Simulation summary

PtSe2, sheet; DFT (PBEsol); conduction band minimum below the vacuum level: 4.33 eV
tetragonal ordered In0.5Al0.5P (space group P-4m2, tetragonal), (100) slab, slab thickness = 14.0 Å; DFT (PBEsol); conduction band minimum below the vacuum level: 4.47 eV
trigonal Al2AsBi (space group P3m1, trigonal), (11-20) slab, slab thickness = 12.8 Å; LAK; conduction band minimum below the vacuum level: 3.52 eV
trigonal Ga2NAs (space group P3m1, trigonal), (11-20) slab, slab thickness = 3.6 Å; PBE+D3(BJ); conduction band minimum below the vacuum level: 3.22 eV
HfSSe (space group Cm), sheet, 1 layer; HSE06@PBE; conduction band minimum below the vacuum level: 4.67 eV
orthorhombic Sr3P4 (space group Fdd2, orthorhombic), (010) slab, slab thickness = 12.9 Å; DFT (PBEsol); conduction band minimum below the vacuum level: 2.40 eV
α-Al2O3 (space group R-3c, rhombohedral), (0001) slab, slab thickness = 8.7 Å; HSE06@PBE; conduction band minimum below the vacuum level: 1.42 eV [observed: Al2O3 (phase not stated): electron affinity 1 eV]
B1 NaH, (001) slab, slab thickness = 16.8 Å; DFT (PBEsol); conduction band minimum below the vacuum level: 0.89 eV
trigonal ordered GaSe0.5S0.5 (space group P3m1, trigonal), sheet, thickness of 2 layers; PBE+D3(BJ) (remark: doubtful); conduction band minimum below the vacuum level: 4.27 eV
ZrO2 (space group P42/nmc), (100) surface, 3.6 Å film; DFT-LDA; conduction band minimum below the vacuum level: 2.98 eV [observed: ZrO2 (phase not stated): electron affinity 2.4 eV]
monoclinic ZrSnS4 (space group P2/m, monoclinic), sheet, thickness of 5 layers; r²SCAN+rVV10; conduction band minimum below the vacuum level: 6.44 eV
zinc-blende ZnTe, (110) slab, slab thickness = 4.4 Å; HSE06@PBE; conduction band minimum below the vacuum level: 2.74 eV [observed: ZnTe (F-43m): electron affinity 3.5 eV (approximate value)]